[RPBE//rev-vdW-DF2] reaction RhO(Cp)* → Rh(Cp)* + O* on Rh(100) (remark: a bond is so stretched that an adsorbate may be little more than its pieces; the barrier may be far too high, as the path may not begin at the reactant's lowest pose): forward barrier Ea,fwd, referenced to the adsorbed reactant = 0.83 eV
[r2SCAN+rVV10//rev-vdW-DF2] reaction Ru(acac)2(CO)2* → Ru(CH3C(O)CHC(CH2)O)(acac)(CO)2* + H* on Ru(10-15), acac: acetylacetonate (remark: the same calculation in rev-vdW-DF2 missed its lab check; the barrier may be far too high, as the path may not begin at the reactant's lowest pose): forward barrier Ea,fwd, referenced to the adsorbed reactant = 0.34 eV
[optB88-vdW//rev-vdW-DF2] elementary step Al(Me-amd)I2* → AlI2* + Me-amd* on the Al-terminated Ni2Al3(10-11) surface, Me-amd: N,N'-dimethylacetamidinate (remark: the same calculation in rev-vdW-DF2 missed its lab check; an adsorbate has partly split; only an estimate, as no saddle converged): forward barrier Ea,fwd, referenced to the adsorbed reactant = 1.20 eV
[optB88-vdW//rev-vdW-DF2] CH3CH2CH2CH2* → CH3CH2CH2CH* + H* on Al/Cu-terminated θ-CuAl2(101) (remark: the same calculation in rev-vdW-DF2 missed its lab check): forward barrier Ea,fwd, referenced to the adsorbed reactant = 1.36 eV